Crystal, System, Theory, Remark, Result
H incorporated interstitially just under the mixed Si–Ti termination of Ti5Si3(0001), "2.1 H nm⁻², minimum-energy site for 2.15 Å ≤ depth ≤ 4.3 Å", BEEF-vdW on rescaled rev-vdW-DF2 geometries, the same calculation in rev-vdW-DF2 missed its lab check on pure metals, H solution energy relative to half a gas-phase H2 molecule (negative if exothermic) -0.41 eV; energy relative to the adsorbed state H* 0.79 eV
interstitial Cl atom beneath the PtSi(011) surface with Si termination, "axis order b < a < c, 1.3 nm⁻² of Cl, most stable site (depth 2.37–4.73 Å)", RPBE on rescaled rev-vdW-DF2 geometries, "the same calculation in rev-vdW-DF2 missed its lab check on pure metals; metastable, as a structure with a displaced host atom lies lower", "ΔE_abs = E(host + Cl) + ½ E(H2, gas) − E(host) − E(HCl, gas) 5.42 eV; energy relative to the adsorbed state Cl* 6.68 eV"